* Au3Zn2Al (Cmmm), at 7.5 GPa: r2SCAN+SOC density of states N(E) averaged over approximately EF ± 0.2 eV 0.198 states/eV per atom